Calculated properties

AlN, Ru<sub>Al</sub> center, charge -2, spin 3/2, about C3v symmetry, nucleus: Al with 4 N at 1.82 to 1.93 Å, 2.91 Å from the atom with the most spin, mean of 3 alike by DD-PBE0 on HSE06 geometries => ²⁷Al nuclear quadrupole coupling constant (NQCC) -6.73 MHz, spin density integrated over the atom's Voronoi cell 0.014 electrons
α-Al<sub>2</sub>O<sub>3</sub>, Zr<sub>Al</sub>-Zn<sub>Al</sub> associate, charge +1, spin 1/2, about C1 symmetry, nucleus: Al with 6 O at 1.85 to 1.96 Å, 1.93 Å from the atom with the most spin by DD-PBE0 on HSE06 geometries => ²⁷Al nuclear quadrupole coupling constant (NQCC) 4.34 MHz, spin density integrated over the atom's Voronoi cell -0.005 electrons